| Crystal | measured | Theory | Remark | Result |
|---|---|---|---|---|
| iridium(111) bonded to barium fluoride (110) (fluorite type) | - | r²SCAN+rVV10 with HSE06 band edges | - | Schottky barrier to the conduction band 4.35 eV |
| NbRuSb(110) covered by vanadium(110) | - | r²SCAN+rVV10 with HSE06 band edges | this method failed a lab check: a barrier's change between two metals on one substrate | Schottky barrier to the conduction band 0.404 eV; Schottky barrier to the valence band 0.589 eV |
| nickel(111) bonded to zirconia(101) (tetragonal zirconia structure) | Ni on ZrO2: Schottky barrier for electrons 3.2 eV (ALD film on (100) Si, internal photoemission) | r²SCAN+rVV10 with HSE06 band edges | - | Schottky barrier to the conduction band 1.93 eV |
| W on AlGaSb2(001) | - | r²SCAN with HSE06 band edges | this method failed a lab check: a barrier's change between two contacts on one III–V crystal; this method failed a lab check: a barrier's change between two nitrides or other such compounds on Si or Ge | Schottky barrier to the conduction band 0.596 eV; Schottky barrier to the valence band 0.252 eV |
| silver(111) bonded to molybdenum trioxide (100) (molybdite type) | - | r²SCAN+rVV10 with HSE06 band edges | - | Schottky barrier to the conduction band 0.400 eV |
| copper(001) bonded to Zr-terminated strontium zirconate (010) (orthorhombic perovskite type) | - | r²SCAN+rVV10 with HSE06 band edges | - | Schottky barrier to the conduction band 1.81 eV |
| ferroelectric orthorhombic hafnium oxide (110) covered by nickel monoaluminide (110) | - | r²SCAN+rVV10 with HSE06 band edges | this method failed a lab check: a barrier's change between two metals on one substrate | Schottky barrier to the conduction band 2.26 eV; Schottky barrier to the valence band 3.78 eV |
| P42/mnm RuO2(110) on I4/mmm Sr3Ti2O7(001) | - | r²SCAN+rVV10 with HSE06 band edges | this method failed a lab check: a barrier's change between two metals on one substrate | Schottky barrier to the conduction band 2.12 eV; Schottky barrier to the valence band 1.33 eV |
| gold(111) contact to monolayer zirconium disulfide | - | r²SCAN+rVV10 with HSE06 band edges | this method failed a lab check: a barrier's change between two contacts, against spectra | Schottky barrier to the conduction band 0.324 eV; Schottky barrier to the valence band 1.66 eV |
| KNdTe2(10-14) covered by iridium(111), coincidence cell 2 | - | r²SCAN+rVV10 with HSE06 band edges | this method failed a lab check: a barrier's change between two metals on one substrate; 4f levels left out | Schottky barrier to the conduction band 0.619 eV; Schottky barrier to the valence band 0.970 eV |
| copper niobium selenide (110) covered by aluminum(110), coincidence cell 2 | - | r²SCAN+rVV10 with HSE06 band edges | this method failed a lab check: a barrier's change between two metals on one substrate | Schottky barrier to the conduction band 0.891 eV; Schottky barrier to the valence band 1.26 eV |
| barium bromide (100) covered by Mn2Au(001), coincidence cell 2 | - | r²SCAN+rVV10 with HSE06 band edges | this method failed a lab check: a barrier's change between two metals on one substrate | Schottky barrier to the conduction band 1.95 eV; Schottky barrier to the valence band 3.24 eV |